Simulation summary

compound; space group; theory; formation energy [eV per atom]
ScCuSi; P-62m, no. 189; GGA-PBE; -0.67